{"formula": "Zn8SeTe7", "sg": "P-42m", "xc": "GW (G0W0 from r2SCAN)", "theoretical bandgap [eV]": 2.40}
{"formula": "TiPdSi (titanium palladium silicide)", "sg": "P-62m", "xc": "r2SCAN+rVV10", "density of electronic states g(E) within roughly 0.2 eV on either side of the Fermi level [states/eV per atom]": 0.510}
{"formula": "AlBa3FO4", "sg": "I4/mcm", "xc": "HSE06", "theoretical lowest direct bandgap [eV]": 5.485}
{"formula": "Na2CdGeSeS3", "sg": "Cm", "xc": "r²SCAN", "reciprocal of the direction-averaged inverse hole effective mass [mₑ]": 0.993, "G_VRH [GPa]": 11.48, "Hill Young's modulus EH [GPa]": 30.70, "maximum phonon frequency at Γ (simulation cell) [cm⁻¹]": 384.6, "ΔH_mix relative to Na2CdGeSe4 (I-42m) and Na2CdGeS4 (I-42m) [meV atom⁻¹]": 2.982, "Poisson's ratio (Voigt–Reuss–Hill average)": 0.337}
{"formula": "beta-MoNi4", "case": "+3% biaxial strain in the (001) plane, other dimensions held", "xc": "revTPSS", "density of electronic states g(E) within roughly 0.2 eV on either side of the Fermi level [states/eV per atom]": 1.083}
{"formula": "Hf2S3", "sg": "R-3m", "xc": "r2SCAN+rVV10", "theoretical bandgap [eV]": 0.00}
{"formula": "Pb2CdSnTe4 (lead cadmium tin telluride)", "sg": "P4mm", "case": "-1.6% biaxial strain in the (110) plane", "xc": "optPBE-vdW", "mean atomic volume [Å^3/atom]": 32.8}
{"formula": "Co7Ge", "sg": "Fm-3m", "xc": "r²SCAN", "formation energy per atom [eV/atom]": 0.01}
{"formula": "Hg4Se3Te", "sg": "R3m", "case": "+2.4% biaxial strain in the (11-20) plane, other dimensions held", "xc": "PET-MAD-S 1.6 (machine-learned potential)", "remark": "without LO-TO splitting", "highest Γ-point phonon frequency [cm⁻¹]": 161}
{"formula": "Sr2CrNbO6 (strontium chromium niobium oxide)", "sg": "C2/m", "case": "at 4 GPa", "xc": "r²SCAN", "remark": "not the ground state", "maximum local spin moment [μB]": 2.461}
{"formula": "AlGa5P4Sb2", "sg": "Pmm2", "case": "+1.5% biaxial strain in the (001) plane", "xc": "HSE06", "remark": "without LO-TO splitting", "highest Γ-point phonon frequency [cm⁻¹]": 407}
{"formula": "Mg2Pd3Si (magnesium palladium silicide)", "sg": "R-3m", "xc": "AM05", "density of electronic states g(E) within roughly 0.2 eV on either side of the Fermi level [states/eV per atom]": 0.202}
{"formula": "AlB2-type zirconium diboride", "case": "+1.5% shear strain between [0001] and [1-100]", "xc": "r²SCAN", "density of electronic states g(E) within roughly 0.2 eV on either side of the Fermi level [states/eV per atom]": 0.104, "(ρλ)_avg over directions [10⁻¹⁶ Ω m²]": 22.43, "strain-induced change in total energy [meV atom⁻¹]": 1.838, "τ [GPa]": 3.827}
{"formula": "InGaS2", "sg": "P21/m", "case": "+0.8% biaxial strain in the (010) plane", "xc": "PBEsol", "lowest ω_opt(Γ) (< 0 if imaginary) [cm⁻¹]": 36.61}
{"formula": "MgPdZn2", "sg": "P4/mmm", "xc": "PBEsol", "second-order elastic constant C13 [GPa]": 87.04, "second-order elastic constant C33 [GPa]": 137.6, "second-order elastic constant C44 [GPa]": 63.80, "direction-averaged Drude plasma frequency [eV]": 8.367, "bare in-plane plasma frequency ωp,ab [eV]": 8.718, "Drude plasma energy ħω_p along the c axis [eV]": 7.618}
{"formula": "B19 MoRh", "sg": "Pmma", "case": "+2.4% uniaxial strain along [010]", "xc": "PET-OMAD-S (machine-learned potential)", "mean atomic volume [Å^3/atom]": 14.4}
{"formula": "Cs2TeO4", "sg": "I4/mmm", "xc": "LAK", "remark": "doubtful: it includes the strain energy of another functional's geometry", "formation energy per atom [eV/atom]": -1.53}
{"formula": "Mg5SSeTe3", "sg": "R3m", "case": "+1.6% uniaxial strain along [0001], other dimensions held", "xc": "r²SCAN", "remark": "without LO-TO splitting", "highest Γ-point phonon frequency [cm⁻¹]": 362}
{"formula": "Ba2TcH7 (barium technetium hydride)", "sg": "Cm", "case": "+4.5% shear strain between [001] and [010]", "xc": "r²SCAN", "remark": "doubtful: the cell may not be fully relaxed; without LO-TO splitting", "highest Γ-point phonon frequency [cm⁻¹]": 1942}
{"formula": "WCr2", "sg": "Fd-3m", "xc": "PBEsol+DMFT", "theoretical bandgap [eV]": 0.00}
{"formula": "kotulskite (PdTe)", "sg": "P63/mmc", "case": "-1.5% uniaxial strain along [0001]", "xc": "PBEsol", "density of electronic states g(E) within roughly 0.2 eV on either side of the Fermi level [states/eV per atom]": 0.509, "average Fermi velocity [10⁵ m/s]": 5.937, "strain-induced change in total energy [meV atom⁻¹]": 1.790, "axial stress under uniaxial loading (tensile positive) [GPa]": -1.900}
{"formula": "Hf2CrMn3", "sg": "R-3m", "case": "+1.5% uniaxial strain along [1-100], other dimensions held", "xc": "PBEsol", "lowest ω_opt(Γ) (< 0 if imaginary) [cm⁻¹]": 142.3}
{"formula": "FrGaO2 (francium gallium oxide)", "sg": "I-42d", "case": "-2.4% biaxial strain in the (001) plane", "xc": "r²SCAN", "a-axis length [Å]": 5.822, "lattice parameter c [Å]": 8.624, "D_calc [g/cc]": 7.380, "nearest-neighbor distance averaged over all atoms [Å]": 2.169, "minimum distance from Ga to its nearest neighbors [Å]": 1.841, "maximum first-shell bond length around gallium [Å]": 1.841}
{"formula": "Ti3InN (titanium indium nitride)", "sg": "Cmmm", "xc": "HSEsol+SOC", "theoretical bandgap [eV]": 0.00}